Computed values

Formula & Case & Method & Remark & Peak cross-section of the O K-edge absorption (the only peak) [Mb] \\
\hline
amorphous oxide with a metal composition of In:Ga:Zn = 3:2:1 & O atom (neighbours Zn at 1.99 Å (which has 4 O), In at 2.16 Å (5 O), In at 2.17 Å (6 O), In at 2.46 Å (3 O); 2.4 Å from the defect) at an O vacancy (charge 0; the missing O was bonded to 3 In and 1 Ga; nearest metals In at 1.4 Å, Ga at 2.1 Å, In at 2.3 Å, In at 2.6 Å and Zn at 3.3 Å), 1 eV broadening, energy scale calibrated to ZnO's measured peak & LAK with a full core hole on r²SCAN geometries & not checked against measurements; a learned potential made the glass; it may ionize in a larger cell & 1.32 \\